DFT results

| Compound | Symmetry | System | Functional | Result |
|---|---|---|---|---|
| STi₂Zr | Cmcm, #63 | (113) facet | DFT (r2SCAN) | work function 3.44 eV |
| AuBe₇Mg₈P₃₂Si₁₆ | I-4, #82 | - | DFT (r2SCAN) | volume 18.9 Å³/atom |